Computed values

LaCuSiTe4 (I222) was studied in r²SCAN+rVV10, where its energy of formation equals -0.7 eV/atom. CsInSiO4 (R3) was studied in r²SCANh, where its energy of formation equals -2.3 eV/atom. Hf5Nb7TeS5 (P4mm) was studied in r2SCAN meta-GGA, where its energy of formation equals -1.0 eV/atom. CuFeO3 (P6_3/mmc) was studied in r²SCAN+U, where its energy of formation equals -1.0 eV/atom. Within r2SCAN meta-GGA, Ba2Ir2S5 (P21/m) is found to have an energy of formation of -1.3 eV/atom. CoIrO3 (P6_3/mmc) was studied in r²SCAN+U, where its energy of formation equals -0.9 eV/atom. Within DFT (PBEsol), Ba4Tc3O12 (R-3m) is found to have an energy of formation of -2.3 eV/atom. AgAu2BiO (P4/nmm) was studied in r²SCAN+rVV10, where its energy of formation equals -0.3 eV/atom. CoScVS4 (Imma) was studied in r²SCAN+rVV10, where its energy of formation equals -1.3 eV/atom. CoPd2Pt (P-6m2) was studied in r2SCAN meta-GGA, where its energy of formation equals 0.0 eV/atom. CsCl-type CsAu (Pm-3m) was studied in r²SCANh, where its energy of formation equals -0.4 eV/atom. Within r²SCAN+rVV10, YScHfSe5 (C2/m) is found to have an energy of formation of -1.8 eV/atom. Hf2PNS (R-3m) was studied in r²SCAN+rVV10, where its energy of formation equals -1.7 eV/atom. Within HSE06 hybrid DFT, Cu5FeO4 (C2) is found to have an energy of formation of -0.8 eV/atom. Within r²SCAN+rVV10, SrAs2O6 (P-31m) is found to have an energy of formation of -2.0 eV/atom. Na2Cd2OTe2 (P-1) (ISPIN = 1) was studied in r2SCAN meta-GGA, where its energy of formation equals -0.9 eV/atom. Pd2SnRuTe6 (Pnma) was studied in r²SCAN+rVV10, where its energy of formation equals -0.3 eV/atom. As measured, La2O3 (P-3m1) has a formation enthalpy of -1794.1 kJ/mol (298 K). cubic lanthanum(III) oxide was studied in r2SCAN meta-GGA, where its energy of formation equals -3.7 eV/atom. Ba3RuP3 (Pnma) was studied in r2SCAN meta-GGA, where its energy of formation equals -1.0 eV/atom. Zn3Mo2N4 (R-3m) was studied in r2SCAN meta-GGA, where its energy of formation equals -0.3 eV/atom. Within optB86b-vdW, SbBrCl3 (P1) is found to have an energy of formation of -0.8 eV/atom. NiSnTe3 (Pnma) was studied in r²SCAN+rVV10, where its energy of formation equals -0.1 eV/atom. Fe2Co (P-3m1) was studied in r2SCAN meta-GGA, where its energy of formation equals -0.1 eV/atom. Ru2VO6 (Pc) was studied in r²SCAN+U, where its energy of formation equals -1.7 eV/atom. PrZrCl7 (P2_1/c) was studied in r²SCAN+rVV10, where its energy of formation equals -2.4 eV/atom. La2ScNi2PtC4 (P2_1/c) was studied in r2SCAN meta-GGA, where its energy of formation equals -0.5 eV/atom. When CaCO3 (calcite, R-3c) is measured, the formation enthalpy is -1206.9 kJ/mol. Within r2SCAN meta-GGA, CaCO3 (P212121) is found to have an energy of formation of -2.2 eV/atom. Within r2SCAN meta-GGA, MnAl2VSe5 (P3m1) is found to have an energy of formation of -1.0 eV/atom. barium tetraborate (Pmn2_1) was studied in r2SCAN meta-GGA, where its energy of formation equals -2.8 eV/atom. Within r2SCAN meta-GGA, Mn2Au3Si (P2_1/m) is found to have an energy of formation of -0.2 eV/atom. copper(II) stannate (P2_1) was studied in r²SCAN+rVV10, where its energy of formation equals -1.5 eV/atom. Mg2HgO3 (Pmmn) was studied in r²SCAN+rVV10, where its energy of formation equals -2.0 eV/atom.